Calculated properties

When titanium on the hafnium site neighboring magnesium on the hafnium site (TiHf–MgHf) in monoclinic HfO$_{2}$ (charge 0, atom: O with 1 O at 1.49 Å, 1 Mg at 2.05 Å and 1 Hf at 2.19 Å, 2.0 Å from the defect) is calculated with HSE06 ΔSCF on r²SCAN geometries (remark: such values missed their lab check), the O 1s XPS chemical shift vs. the equivalent site in the defect-free crystal is 2.25 eV and the ΔE$_{B}$(O 1s) relative to the perfect-crystal O site average is 1.99 eV.